According to r2SCAN meta-GGA, a (110)-oriented cubic B3Ba4KN6 surface [Im-3m] (remark: may be polar) has a surface energy of 0.9 J/m².
At the r2SCAN meta-GGA level, a (001)-oriented tetragonal Fe3Ge4RhY2 surface [P-4m2] shows a surface energy of 1.4 J/m².
At the r2SCAN meta-GGA level, a (100)-oriented orthorhombic BiCl8Sb surface [Pnma] shows a surface energy of 0.0 J/m².
At the r2SCAN meta-GGA level, a (112)-oriented orthorhombic MnRhSi surface [Pnma] shows a surface energy of 1.8 J/m².